{"compound": "La₃NiSn₃Ge₂", "space_group": "P6̄2m", "method": "DFT (r2SCAN)", "intraband plasma frequency [eV]": 2.95, "√⟨v_F²⟩ [×10⁵ m/s]": 4.04, "ρ·λ [×10⁻¹⁶ Ω m²]": 24.9, "plasma frequency along the direction where it is lowest [eV]": 1.91, "Drude plasma energy (maximum over directions) [eV]": 3.35, "ρ × λ (best axis) [×10⁻¹⁶ Ω m²]": 20.0}